Simulation summary

Formula & Space group & Theory & Result \\
\hline
MgTiPt2 & P4/mmm & HISS & density of states within about 0.2 eV of the Fermi level 0.308 states/eV per atom; spin polarisation near the Fermi level 4.39 %; largest spin moment on one atom 0.806 μB \\
AlGaN2 & R3m & HSE06 & theoretical band gap 3.9 eV \\
Sn5Ge2Si3 & Imm2 & PBEsol & transverse speed of sound in a polycrystal 2.351 km/s; elastic Debye temperature 258.9 K \\
NaLi2MoF6 & R-3 & PBEsol & shear modulus (Hill average) 23.28 GPa; Young's modulus (Hill average) 61.19 GPa; elastic constant C11 82.37 GPa; elastic constant C12 34.63 GPa; elastic constant C13 40.58 GPa; elastic constant C33 101.4 GPa \\